{"compound": "CaRhPdSn2", "space_group": "No. 129", "method": "r²SCAN", "elastic constant (C11) [GPa]": 125, "elastic constant (C12) [GPa]": 70.1, "elastic constant (C13) [GPa]": 80.4, "elastic constant (C33) [GPa]": 142, "elastic constant (C44) [GPa]": 27.7, "elastic constant (C66) [GPa]": 44.6}
{"compound": "Sr3ZrSi2O9", "space_group": "P21/c", "method": "r²SCAN", "elastic constant (C11) [GPa]": 189, "elastic constant (C12) [GPa]": 60.0, "elastic constant (C13) [GPa]": 73.4, "elastic constant (C22) [GPa]": 176, "elastic constant (C23) [GPa]": 69.2, "elastic constant (C33) [GPa]": 171}
{"compound": "CaAu(SeO3)2", "space_group": "No. 15", "method": "r²SCAN", "elastic constant (C44) [GPa]": 26.2, "elastic constant (C55) [GPa]": 17.9, "elastic constant (C66) [GPa]": 10.8, "elastic constant (C15) [GPa]": 4.3, "elastic constant (C25) [GPa]": -10.2, "elastic constant (C35) [GPa]": -6.6}
{"compound": "La2NiRuB2N2", "space_group": "No. 115", "method": "r²SCAN", "elastic constant (C11) [GPa]": 243, "elastic constant (C12) [GPa]": 142, "elastic constant (C13) [GPa]": 128, "elastic constant (C33) [GPa]": 273, "elastic constant (C44) [GPa]": 69.8, "elastic constant (C66) [GPa]": 114}